r2SCAN+rVV10 predicts that a free-standing (001) film of 6 cation layers cut from polar orthorhombic (Pca21) Hf0.5Zr0.5O2 (polar axis c, Hf and Zr in alternate planes, 1×2 cell, with 2 × (OH⁻ added on the positive face and H⁺ added on the negative face), doped with 2 La for Hf and 1 O vacancy per 53 Å² cell, dopants in the middle layers) (remark: not checked against measurements; the doped film is only metastable) has a mean effective coordination number of La of 7.05, a mean bond length of La of 2.413 Å, a mean Bader charge of La of 2.16 e, a shortest distance from La to La of 5.16 Å, a shortest distance from La to O vacancy of 1.99 Å and a mean change in the bond vectors far from the dopants of 0.10 Å.